At the MS1 level, AlInGaBAs<sub>4</sub> (space group Pm) shows a heat of formation of -0.18 eV/atom.

According to PET-OMAD-S (machine-learned potential), silver aluminium sulfide (AgAlS<sub>2</sub>) (space group C2) has a heat of formation of -0.68 eV/atom.

At the DFT (PBEsol) level, Ca<sub>2</sub>PdPtH<sub>8</sub> (space group C2/m) shows a heat of formation of -0.46 eV/atom.

At the DFT (LDA) level, TiInSb (space group P4/nmm) shows a heat of formation of -0.25 eV/atom.